DFT results

Crystal	Method	Remark	Result
a-WNi (atomic ratio W:Ni = 67:33)	r2SCAN	a learned potential made the glass; some cells are partly ordered	harmonic lattice specific heat CV at 100 K 0.116 J g⁻¹ K⁻¹; harmonic lattice specific heat CV at 150 K 0.143 J g⁻¹ K⁻¹; harmonic lattice specific heat CV at 200 K 0.155 J g⁻¹ K⁻¹; harmonic lattice specific heat CV at 250 K 0.162 J g⁻¹ K⁻¹; harmonic lattice specific heat CV at room temperature 0.166 J g⁻¹ K⁻¹; harmonic lattice specific heat CV at 400 K 0.170 J g⁻¹ K⁻¹
amorphous C33H27Si27N13 at 2.168 g/cm³	r²SCAN+rVV10	a learned potential made the glass	harmonic lattice specific heat CV at 100 K 0.222 J g⁻¹ K⁻¹; harmonic lattice specific heat CV at 150 K 0.400 J g⁻¹ K⁻¹; harmonic lattice specific heat CV at 200 K 0.569 J g⁻¹ K⁻¹; harmonic lattice specific heat CV at 250 K 0.721 J g⁻¹ K⁻¹; harmonic lattice specific heat CV at room temperature 0.855 J g⁻¹ K⁻¹; harmonic lattice specific heat CV at 400 K 1.07 J g⁻¹ K⁻¹
melt-quenched amorphous Si–La–Ti–O (23.1 at.% Si, 6.5 at.% La, 4.8 at.% Ti and 65.6 at.% O)	r²SCAN+rVV10	a learned potential made the glass	harmonic lattice specific heat CV at 100 K 0.231 J g⁻¹ K⁻¹; harmonic lattice specific heat CV at 150 K 0.345 J g⁻¹ K⁻¹; harmonic lattice specific heat CV at 200 K 0.437 J g⁻¹ K⁻¹; harmonic lattice specific heat CV at 250 K 0.512 J g⁻¹ K⁻¹; harmonic lattice specific heat CV at room temperature 0.573 J g⁻¹ K⁻¹; harmonic lattice specific heat CV at 400 K 0.664 J g⁻¹ K⁻¹
amorphous Fe59Mn17Ta16Mo8	r2SCAN	a learned potential made the glass; some cells are partly ordered	harmonic lattice specific heat CV at 500 K 0.306 J g⁻¹ K⁻¹; harmonic lattice specific heat CV at 600 K 0.308 J g⁻¹ K⁻¹
melt-quenched amorphous Si–Al–Hf–O–N (16.2 at.% Si, 12.5 at.% Al, 11.7 at.% Hf, 29.8 at.% O and 29.8 at.% N)	r²SCAN+rVV10	a learned potential made the glass	harmonic lattice specific heat CV at 500 K 0.546 J g⁻¹ K⁻¹; harmonic lattice specific heat CV at 600 K 0.576 J g⁻¹ K⁻¹
melt-quenched amorphous Si–Al–O–N (31.4 at.% Si, 8.9 at.% Al, 26.9 at.% O and 32.8 at.% N)	r²SCAN+rVV10	a learned potential made the glass	harmonic lattice specific heat CV at 500 K 0.970 J g⁻¹ K⁻¹; harmonic lattice specific heat CV at 600 K 1.04 J g⁻¹ K⁻¹
melt-quenched amorphous Si–K–Ca–O (24 at.% Si, 8.4 at.% K, 7.6 at.% Ca and 59.9 at.% O)	r²SCAN+rVV10	a learned potential made the glass; the cells have voids	harmonic lattice specific heat CV at 500 K 0.909 J g⁻¹ K⁻¹; harmonic lattice specific heat CV at 600 K 0.956 J g⁻¹ K⁻¹
a-MoW (atomic ratio Mo:W = 51:49)	r2SCAN	a learned potential made the glass; some cells are partly ordered	harmonic lattice specific heat CV at 500 K 0.176 J g⁻¹ K⁻¹; harmonic lattice specific heat CV at 600 K 0.177 J g⁻¹ K⁻¹